Compound	Case	Method	Remark	Outward dipole difference per cell, μ_final − μ_initial, between the surfaces after and before the step, with any gaseous product desorbed [e Å]
a-SiO₂ with 4.1 F atoms/nm²	etch step (*O)SiF3 + ClF3(g) → *OClF2 + SiF4(g) (ClF3 breaking the last Si-O back bond; once the site has reacted with 1 HF), reaction site: Si, initial bonds to F: 1.56, 1.57 and 1.57 Å, to O: 1.61 Å, bond broken: 1.61 Å, cell area: 1.45 nm²	r2SCAN+rVV10	one patch of a glass that a learned potential made; one site of one small amorphous model; the surface is metastable, as it has a lower form	0.28